DFT results

We ran PBEsol on the band of the antisymmetric N-H stretch of weakly hydrogen-bonded NH2 bonded to Si (7 modes per cell) at the reacting site before the step N-H* + HfCl4 → N-HfCl3* + HCl on NH2-terminated α-cristobalite SiO2(101) (4.9 NH2/nm²) (A_cell = 1.6 nm²) (remark: not checked against measurements; one of several forms of this termination) and found that its IIR per cell (E ⊥ surface) is 47 km/mol.

When the band of the antisymmetric stretch of H bonded to two Si (one mode per cell) at the reacting site after the step Si2H6(g) → Si2H5* + H* (at the two atoms of one dimer (bare Si and bare Si)) on silicon (001) (clean, 2x1 reconstruction) (A_cell = 2.4 nm²) is calculated with PBEsol (remark: not checked against measurements; the product may have lower forms), the IIR per cell (E ⊥ surface) is 67 km/mol.

When the band of the antisymmetric N-H stretch of hydrogen-bonded NH2 bonded to Si (one mode per cell) at the reacting site after the step N-H* + Hf(MeCp)2Me(OMe) → N-Hf(MeCp)2(OMe)* + CH4 on β-Si3N4(0001) surface terminated with 6.0 NH2 and 6.0 NH per nm² (A_cell = 1.5 nm²) is calculated with r2SCAN+rVV10 (remark: not checked against measurements; the product may have lower forms), the IIR per cell (E ⊥ surface) is 1.9 km/mol.